DFT results

niobium diboride [P6/mmm, #191], substitutional Be impurity at the Nb site (Be_Nb) by PBEsol on r²SCAN geometries (remark: not checked against measurements) -> defect formation energy of dissolved Be, chemical potentials fixed by bulk Be and bulk Nb 2.59 eV
Zn interstitial in a-Ga2O3, charge +2, Fermi level at mid-gap, mean over cells' lowest sites by r²SCAN+rVV10 on r²SCAN geometries (remark: not checked against measurements; a learned potential made the glass) -> solution energy relative to bulk Zn -2.48 eV, solution energy relative to a free Zn atom -4.16 eV
Ir interstitial in a-SrTiO3, charge +3, Fermi level at mid-gap, mean over cells' lowest sites by PBEsol on r²SCAN geometries (remark: not checked against measurements; a learned potential made the glass) -> solution energy relative to bulk Ir 2.78 eV, solution energy relative to a free Ir atom -5.60 eV
dititanium nitride [P42/mnm, #136], substitutional Ir impurity at the N site (Ir_N), rich limits set by the pure elements or spontaneous vacancies, ignoring other compounds by PBEsol on r²SCAN geometries (remark: not checked against measurements) -> defect formation energy of dissolved Ir, Ti-rich chemical potentials, bulk Ir reference 2.78 eV, defect formation energy of dissolved Ir, N-rich chemical potentials, bulk Ir reference 7.20 eV
Ti2CN [I41/amd, #141], substitutional Zn impurity at the Ti site (Zn_Ti), an ordered alloy by DFT-r2SCAN (remark: not checked against measurements) -> defect formation energy of dissolved Zn, chemical potentials fixed by bulk Zn and bulk Ti 4.70 eV
an extra Co atom in borophosphosilicate glass with three B and two P to 14 Si, charge +2, Fermi level at mid-gap, mean over cells' lowest sites by DD-PBE0 on r²SCAN geometries (remark: not checked against measurements; the glass is a bond-switching model) -> solution energy relative to a free Co atom -2.96 eV
pentatitanium trisilicide [P63/mcm, #193], S at a vacancy trap on the Si sublattice, S next to 9 Ti and 2 Si, including the vacancy's formation, S taken from H2S with release of H2, removed Si referred to the pure element by DFT-r2SCAN (remark: not checked against measurements) -> heat of solution without zero-point correction -0.63 eV, heat of solution with zero-point correction -0.72 eV
amorphous LaAlO3, one H2O molecule, at one cell's lowest site, centred 2.28 Å from the nearest atom of the undisturbed glass, closest contact H to O 1.51 Å by PBE0-D3(BJ) on r²SCAN+rVV10 geometries (remark: not checked against measurements; a learned potential made the glass; for the intact gas, which may also react with the glass; a structure isn't fully relaxed) -> E_sol (vs. free gas, < 0 if bound) -1.16 eV
amorphous HfAl2O5, one N2 molecule, at one cell's lowest site, centred 0.67 Å from the nearest atom of the undisturbed glass, closest contact N to Al 2.02 Å by r²SCAN on r²SCAN+rVV10 geometries (remark: not checked against measurements; a learned potential made the glass; bonds of the glass change; for the intact gas, which may also react with the glass) -> E_sol (vs. free gas, < 0 if bound) 1.01 eV
Ni3Al [Pm-3m], I trapped at a vacancy of Al, I next to 12 Ni, including the vacancy's formation, I taken from HI with release of H2, removed Al referred to the pure element by RPBE on rescaled r²SCAN geometries (remark: not checked against measurements; run without spin, though r2SCAN would give the crystal moments) -> heat of solution without zero-point correction 3.87 eV, ZPE-corrected solution energy (ZPE from r2SCAN) 3.89 eV
titanium carbide [Fm-3m, #225], substitutional Y impurity at the Ti site (Y_Ti), rich limits set by the pure elements or spontaneous vacancies, ignoring other compounds by PBEsol on r²SCAN geometries (remark: not checked against measurements) -> defect formation energy of dissolved Y, Ti-rich chemical potentials, bulk Y reference 2.25 eV, defect formation energy of dissolved Y, C-rich chemical potentials, bulk Y reference 1.58 eV
an extra Be atom in amorphous Ru80P20, relaxed from the largest voids, mean over sites by PBEsol on r²SCAN geometries (remark: not checked against measurements; a learned potential made the glass) -> solution energy relative to bulk Be -0.77 eV, dissolution energy at the saddle point of the lowest-barrier hop, relative to bulk Be 0.46 eV
dimolybdenum carbide [Pbcn, #60], Cl at an interstitial site (Cl_i), most stable site, Cl next to 6 Mo and 3 C, host C displaced off the lattice sites, Cl taken from Cl2 gas by DFT-r2SCAN (remark: not checked against measurements; the lowest interstitial has a host atom off its site, which may take a high barrier to reach; in the undisturbed crystal it would dissolve less, bind to vacancies more strongly and perhaps move faster) -> heat of solution without zero-point correction 4.87 eV, heat of solution with zero-point correction 4.92 eV
TaN [P-62m], Mn on Ta's site, the lowest of the inequivalent sites, rich limits set by the pure elements or spontaneous vacancies, ignoring other compounds by PBEsol on r²SCAN geometries (remark: not checked against measurements; may not be converged with the cell's size) -> defect formation energy of dissolved Mn, Ta-rich chemical potentials, bulk Mn reference 2.05 eV, defect formation energy of dissolved Mn, N-rich chemical potentials, bulk Mn reference -0.64 eV
ditantalum nitride [P-31m, #162], substitutional La impurity at the Ta site (La_Ta) by RPBE on r²SCAN geometries (remark: not checked against measurements) -> defect formation energy of dissolved La, chemical potentials fixed by bulk La and bulk Ta 2.85 eV
Ag [Fm-3m], Ni on Ag's site by RPBE on r²SCAN geometries (remark: not checked against measurements) -> solution energy of Ni relative to bulk Ni 0.72 eV
Bi interstitial in a-Cu50Ta50, relaxed from the largest voids, mean over sites by PBEsol on r²SCAN geometries (remark: not checked against measurements; a learned potential made the glass) -> solution energy relative to bulk Bi 1.64 eV
TiSi [Pnma], Be on Si's site by DFT-r2SCAN (remark: not checked against measurements) -> defect formation energy of dissolved Be, chemical potentials fixed by bulk Be and bulk Si 0.77 eV
TaB2 [P6/mmm], Pd on Ta's site by RPBE on r²SCAN geometries (remark: not checked against measurements) -> defect formation energy of dissolved Pd, chemical potentials fixed by bulk Pd and bulk Ta 2.23 eV
palladium [Fm-3m, #225], vacancy-trapped argon, Ar next to 12 Pd, including the vacancy's formation, Ar taken from Ar gas by r²SCAN+rVV10 on rescaled r²SCAN geometries (remark: not checked against measurements; run without spin, though r2SCAN would give the crystal moments) -> heat of solution without zero-point correction 4.55 eV, ZPE-corrected solution energy (ZPE from r2SCAN) 4.58 eV
nickel monosilicide [Pnma, #62], substitutional Rh impurity at the Ni site (Rh_Ni) by DFT-r2SCAN (remark: not checked against measurements) -> defect formation energy of dissolved Rh, chemical potentials fixed by bulk Rh and bulk Ni -0.68 eV
Ir interstitial in a-ZrO2, charge 0, mean over cells' lowest sites by DD-PBE0 on r²SCAN geometries (remark: not checked against measurements; a learned potential made the glass) -> solution energy relative to a free Ir atom -3.16 eV
amorphous Na2Si2O5, one He atom, at one cell's lowest site, centred 2.87 Å from the nearest atom of the undisturbed glass, closest contact He to Na 2.87 Å by r²SCAN+rVV10 (remark: not checked against measurements; a learned potential made the glass) -> E_sol (vs. free gas, < 0 if bound) -0.03 eV, ZPE correction to E_sol 0.02 eV
Nb interstitial in a-InGaZnO4, charge +5, Fermi level at mid-gap, mean over cells' lowest sites by HSE06 on r²SCAN geometries (remark: not checked against measurements; a learned potential made the glass) -> solution energy relative to a free Nb atom -13.95 eV